Calculated properties

Calculations on the PdSi/AlGaSb₂(110) contact with r²SCAN with HSE06 band edges (remark: this method failed a lab check: a barrier's change between two contacts on one III–V crystal; this method failed a lab check: a barrier's change between two nitrides or other such compounds on Si or Ge) yield a ΦBn of 0.48 eV and a ΦBp of 0.37 eV. With r²SCAN+rVV10 with HSE06 band edges, we obtain for the ZrTe(101̄0) (P6̄m2)/CdTe(110) (F4̄3m) interface (remark: this method failed a lab check: a barrier's change between two metals on one substrate) a ΦBn of 0.48 eV and a ΦBp of 0.81 eV. With r²SCAN with HSE06 band edges, we obtain for the InP₃/H-terminated diamond(001) contact (remark: this method failed its lab check) a ΦBn of 4.93 eV and a ΦBp of 0.36 eV. Calculations on the TaAs₂(101̄) (C2/m)/Lu₂SiO₅(201̄) (C2/c) interface with r²SCAN+rVV10 with HSE06 band edges (remark: this method failed a lab check: a barrier's change between two metals on one substrate) yield a ΦBn of 3.49 eV and a ΦBp of 3.02 eV.